| compound | case | functional | remark | result |
|---|---|---|---|---|
| a free-standing (210) film of 8 cation layers cut from antipolar orthorhombic (Pbca) ZrO2 | indexed on a 10.1 × 5.3 × 5.1 Å cell, with 6 H2O taken up on each face per 74 Å² cell | r²SCAN+rVV10 | not checked against measurements | energy relative to the bulk monoclinic (P21/c) phase and free H2O at 0 K -61.7 meV per cation; energy of the crystal that it was cut from relative to the bulk monoclinic (P21/c) phase 21.0 meV per cation |
| vacuum-separated HfO₂ (011) slab containing 8 cation planes and constructed from the nonpolar orthorhombic structure (space group Pbcn) | indices for (a, b, c) = (4.9, 5.7, 5.2) Å, 2 H₂O(ads) per 38 Å² on each side | LDA on r²SCAN+rVV10 geometries | not checked against measurements | energy relative to the bulk monoclinic (P21/c) phase and free H2O at 0 K 252.4 meV per cation; energy of the crystal that it was cut from relative to the bulk monoclinic (P21/c) phase 184.9 meV per cation |
| slab model of the monoclinic Hf₀.₅Zr₀.₅O₂ (101) surface (P21/c, free-standing, 8 cation layers) | Hf planes alternating with Zr planes, H₂O coverage: 3 per 41 Å² cell on each face | LDA on r²SCAN+rVV10 geometries | not checked against measurements | energy relative to the bulk monoclinic (P21/c) phase and free H2O at 0 K -71.2 meV per cation |